{"formula": "HfNbMn2", "sg": "Fm-3m, #225", "case": "V_Hf⁰, 32-atom cell", "xc": "DFT-PBEsol", "average DOS within approximately ±0.4 eV of the Fermi level [states/eV per atom]": 0.949, "spin polarisation of the electronic states near the Fermi level [%]": -35.97, "total spin magnetic moment of the cell [μ_B]": 8.806, "highest spin moment of any atom [μ_B]": 0.916}
{"formula": "LaZn4", "sg": "Cmcm, #63", "case": "V_La⁰, 30-atom cell", "xc": "HSE12", "average DOS within approximately ±0.4 eV of the Fermi level [states/eV per atom]": 0.452}